compound; case; theory; remark; ⁷¹Ga quadrupole coupling C_Q (eQV_zz/h) [MHz]
melt-quenched amorphous InGaZnO4 (quench rate 270 K/ps); "Ga atom (bonded to 4 O; 3.80 Å from the defect) at an O vacancy (charge 0; the missing O was bonded to 2 In, 1 Ga and 1 Zn; nearest metals Ga at 1.6 Å, In at 1.9 Å, Zn at 2.0 Å, In at 2.3 Å and In at 3.6 Å)"; LAK on r²SCAN geometries; "such values missed their lab check; a learned potential made the glass"; 12.3
glassy Ga2O3; "Ga atom (bonded to 5 O; 3.94 Å from the defect) at an O vacancy holding two H (charge +2; as one H on metal and a hydroxyl; the missing O was bonded to 3 Ga; nearest metals Ga at 1.8 Å, Ga at 1.9 Å, Ga at 2.4 Å, Ga at 3.1 Å and Ga at 3.5 Å)"; HSE06 on r²SCAN geometries; "such values missed their lab check; a learned potential made the glass"; -12.9